Task: estimate the r²SCAN+SOC result for the PtTa5(100) surface (space group C2/m) (slab thickness = 19.3 Å).
Answer: electronic density of states near the Fermi level (within about 0.2 eV) 0.811 states/eV per atom